Calculated properties

We ran SevenNet-0+D3(BJ) (machine-learned potential) on Pb2ScNbO6 [P4/mmm] and found that its formation energy is -2.30 eV/atom.
When MnFe5 [P-3m1] is calculated with DFT-PBEsol, the unit-cell parameter a is 3.933 Å, the lattice constant c is 4.817 Å, the theoretical density is 8.598 g/cm^3, the average nearest-neighbor distance is 2.402 Å, the minimum distance from Mn to its nearest neighbors is 2.408 Å and the maximum distance from Mn to its first-shell neighbors is 2.408 Å.
We ran SevenNet-0 (machine-learned potential) on Ru9Rh [P-6m2] (biaxial ε_∥ = -1%, (0001) plane) and found that its strain energy per atom is 1.540 meV/atom and its avg. in-plane stress (+ = tension) is -1.698 GPa.
We ran MACE-MPA-0 (machine-learned potential) on TiTaCSi [P4/mmm] and found that its cell volume per atom is 13.6 A^3/atom.
When GeSi5N8 [I-4] (-2% biaxial strain in the (110) plane) is calculated with DFT (LDA), the electron effective mass m* is 0.62 m₀.
We ran rev-vdW-DF2 on Pb2Bi2Se5 [P-3m1] (biaxial ε_∥ = +2%, (0001) plane) and found that its calculated lowest direct bandgap is 0.303 eV.
When K2InFeF6 [Fm-3m] is calculated with DFT-r2SCAN, the maximum local spin moment is 4.240 μB.
We ran DFT-HSE06 on Ni2PBr [P-6m2] and found that its calculated E_g is 0.00 eV.